Calculated properties

compound; case; theory; remark; result
SiO2 (amorphous, 4.1 surface OH per nm²); "N atom (in C7H20NSi, which has no bond to the surface; bonded to H, 2 C and Si; donating an H bond to O) of reacted SiMe3(NEt2) (turned into C7H20NSi (with H from the slab, with no bond to the surface)), θ = 0.69 nm⁻²"; r2SCAN ΔSCF on r2SCAN+rVV10 geometries; "not checked against measurements; one small patch, and a learned potential made the glass; the surface is metastable, as it has a lower form; other products may be lower"; "core-level N 1s binding-energy shift (relative to N bonded to 2 C and Si in gaseous SiMe3(NEt2)) 2.53 eV; initial-state part of the N 1s shift (relative to N bonded to 2 C and Si in gaseous SiMe3(NEt2)) 3.15 eV; final-state (screening) part of the N 1s shift (relative to N bonded to 2 C and Si in gaseous SiMe3(NEt2)) -0.62 eV"
β-Si3N4(0001) surface with 6.0 NH2 and 6.0 NH groups per nm²; "N atom (in C6H20N4Ta; bonded to 2 C and Ta; one of 3 alike) of the adsorbed product of the step N-Ta(NMe2)4* + NH3 → N-Ta(NH2)(NMe2)3* + HNMe2 (earlier: Ta(NMe2)5 binds at N-H and loses NMe2 as HNMe2), θ = 0.67 nm⁻²"; PBEsol ΔSCF on r2SCAN+rVV10 geometries; "not checked against measurements; the product may have lower forms"; core-level N 1s binding-energy shift (relative to N bonded to 2 C and Ta in gaseous Ta(NMe2)5, the mean over its unlike such atoms) -0.87 eV